Simulation summary

When a defect pair of the hydrogen interstitial and a zirconium substitutional on silicon in α-quartz SiO2 [P3221] (charge +1, C1 symmetry, atom: the defect's H, with 1 O as neighbours) is calculated with r²SCAN, the H···O distance to the nearest acceptor that the O–H bond points toward is 1.94 Å, the oxygen–oxygen distance from the donor to the closest acceptor that its O–H bond points towards is 2.92 Å and the donor–hydrogen–acceptor angle for O–H and the nearest acceptor it faces (O) is 173 deg.
When the hydrogen interstitial in ordered Hf0.5Zr0.5O2 [Pc] (polar orthorhombic phase, Hf and Zr in alternate (001) planes, charge +1, C1 symmetry, atom: the defect's H, with 1 O, 1 Zr and 1 Hf as neighbours) is calculated with r²SCAN, the H···O distance to the nearest acceptor that the O–H bond points toward is 1.99 Å, the oxygen–oxygen distance from the donor to the closest acceptor that its O–H bond points towards is 2.73 Å and the donor–hydrogen–acceptor angle for O–H and the nearest acceptor it faces (O) is 131 deg.
We ran r²SCAN on a defect pair of the hydrogen interstitial and a magnesium substitutional on zinc in ZnO (charge +1, Cs symmetry, atom: the defect's H, with 1 O as neighbours) and found that its H···O distance to the nearest acceptor that the O–H bond points toward is 2.59 Å, its oxygen–oxygen distance from the donor to the closest acceptor that its O–H bond points towards is 3.4 Å and its donor–hydrogen–acceptor angle for O–H and the nearest acceptor it faces (O) is 141 deg.
When a defect pair of the hydrogen interstitial and a phosphorus substitutional on silicon in Si2N2O [Cmc21] (charge -2, C1 symmetry, atom: the defect's H, with 1 N as neighbours) is calculated with r²SCAN (remark: may depend on the cell's size and k-points), the H···O distance to the nearest acceptor that the N–H bond points toward is 1.65 Å, the donor–acceptor distance d(N···O) for the closest acceptor faced by N–H is 2.72 Å and the angle at H between the donor N and the nearest acceptor (O) that the N-H group faces is 173 deg.
We ran PBEsol at r²SCAN's lattice on a defect pair of the hydrogen interstitial and a nitrogen substitutional on oxygen in monoclinic HfO2 [P21/c] (charge 0, at a 3-fold site of O, C1 symmetry) and found that its H···O distance from the defect H atom to the nearest acceptor it points toward is 2.106 Å and its N-H bond distance at the defect site is 1.039 Å.
When a defect pair of the hydrogen interstitial and a magnesium substitutional on zirconium in monoclinic ZrO2 [P21/c] (charge -1, C1 symmetry, atom: the defect's H, with 1 O, 1 Mg and 1 Zr as neighbours) is calculated with r²SCAN, the H···O distance to the nearest acceptor that the O–H bond points toward is 1.75 Å, the oxygen–oxygen distance from the donor to the closest acceptor that its O–H bond points towards is 2.62 Å and the donor–hydrogen–acceptor angle for O–H and the nearest acceptor it faces (O) is 144 deg.
When interstitial H next to interstitial O in bixbyite In2O3 [Ia-3] (charge +1, C1 symmetry, atom: the defect's H, with 1 O as neighbours) is calculated with r²SCAN, the H···O distance to the nearest acceptor that the O–H bond points toward is 1.47 Å, the oxygen–oxygen distance from the donor to the closest acceptor that its O–H bond points towards is 2.43 Å and the donor–hydrogen–acceptor angle for O–H and the nearest acceptor it faces (O) is 154 deg.